scalar-relativistic r2SCAN gives a neutral Nb atom interacting with a neutral Ta atom in vacuum (lowest state found, V(r)/(Z_1Z_2e²/4πε_0r)) (remark: not checked against measurements) a ratio of the interatomic potential to the unscreened nuclear Coulomb repulsion at 0.35 Å of 0.0816, a ratio of the interatomic potential to the unscreened nuclear Coulomb repulsion at 0.4 Å of 0.0639, a ratio of the interatomic potential to the unscreened nuclear Coulomb repulsion at 0.45 Å of 0.0504, a ratio of the interatomic potential to the unscreened nuclear Coulomb repulsion at 0.5 Å of 0.0395, a ratio of the interatomic potential to the unscreened nuclear Coulomb repulsion at 0.6 Å of 0.0248 and a ratio of the interatomic potential to the unscreened nuclear Coulomb repulsion at 0.7 Å of 0.0164.
ωB97M-V//ωB97X-D3(BJ) predicts that gaseous SiF(NMe2) (name: (dimethylamido)fluorosilicon) has a silicon 3s content of the orbital vacated by vertical electron removal of 42 %, a silicon 3p content of the orbital vacated by vertical electron removal of 32 %, a fluorine 2p content of the orbital vacated by vertical electron removal of 8 %, a nitrogen 2p content of the orbital vacated by vertical electron removal of 7 %, a carbon 2p content of the orbital vacated by vertical electron removal of 4 % and a hole-orbital RMS radius (vertical ionisation) of 1.6 angstrom.
ωB97M-V/SMD//B3LYP-D4 gives the second transition state in the aqueous cleavage of the Si-O bond of Si(OH)3-OSn(OH)3 (a cluster model of a silicate of Sn) by water (3 further explicit waters, in pure water, associative path; at this point: Si-O breaks) a Wiberg bond order between the central Si and the leaving O of 0.23, an intrinsic atomic orbital (IAO) charge on the Si center of 1.90 e and an IAO charge on the leaving O of -0.87 e.
RPBE + harmonic transition-state theory on rescaled r2SCAN geometries and vibrations gives B_i migration in TiAl (space group No. 123) (along the [001] axis of most rapid transport, exposed to B2H6 and H2 at 1 bar each, treated as a dilute solid solution with no compound precipitation) (remark: not checked against measurements; run without spin, though r2SCAN would give the crystal moments; beyond the dilute limit, so only a formal value) a base-10 logarithm of the permeability in atoms per meter per second at 100 °C of 0.2, a base-10 logarithm of the permeability in atoms per meter per second at 400 °C of 12.7 and a base-10 logarithm of the permeability in atoms per meter per second at 800 °C of 18.7.